DFT results

Formula, Space group, Case, Functional, Remark, Result
Sc3TaN4 (201), "Cmmm, No. 65", -, RPBE, "on (201), next to N and Ta", barrier to splitting gaseous H2 in RPBE 0.796 eV; transition-state energy for splitting H2 in RPBE 0.80 eV; energy of H2's fragments side by side in RPBE 0.40 eV
ZrCo2Si2, I4/mmm, "(001) surface, no spin", GGA-PBEsol, -, surface energy 2.3 J/m²
LuZnGaO4, C2/m, (100) surface, r²SCAN, "on (100), O next to Ga, H to O", barrier to splitting adsorbed H2O in the try's functional 0.33 eV; transition-state energy for splitting H2O in the try's functional -0.14 eV; energy of H2O's fragments side by side in the try's functional -0.19 eV
Mg3WO6, "R3, No. 146", -, r²SCAN, -, shear modulus 85 GPa; Young's modulus 216 GPa
ScCoB2, Pnma, -, r²SCAN, -, bulk modulus 202 GPa
Ca4AuZn3, Pmm2, (001) surface, r²SCAN, "on the first side of (001), next to Ca and Zn", barrier to splitting adsorbed N2 in r2SCAN 1.07 eV; barrier to splitting gaseous N2 in r2SCAN 0.48 eV; energy of N2's fragments side by side in r2SCAN -1.77 eV; transition-state energy for splitting N2 in r2SCAN 0.479 eV
LiGe3SbTe5, "R3m, No. 160", -, HSE, -, calculated band gap 1.1 eV
LaIr5, "P6/mmm, No. 191", -, r²SCAN, -, shear modulus 86 GPa; Young's modulus 231 GPa